Simulation summary

At the HSE06 on r²SCAN geometries level, a Ga atom (neighbours O at 1.79, 1.80 and 1.90 Å; H at 1.62 Å; nearest metal Zn at 3.00 Å; 1.62 Å from the defect) at an O vacancy holding two H (charge 0; as two H on metals; the missing O was bonded to 2 Ga and 1 Zn; nearest metals Ga at 1.7 Å, Ga at 1.9 Å, Zn at 2.0 Å, Zn at 3.8 Å and In at 3.9 Å) in InGaZnO$_4$ in the amorphous phase (remark: such values missed their lab check; a learned potential made the glass; the sign means little, as η is near 1) shows a quadrupole coupling C_Q of ⁷¹Ga of 17.7 MHz and a field-gradient asymmetry η of 0.99.